Compound; Symmetry; Method; Remark; E_mix (ref. InAlO3 and InGaO3, both R3c) [meV/atom]
In4Al3GaO12; R3; PBE+D3; doubtful: it includes the strain energy of another functional's geometry; 3.998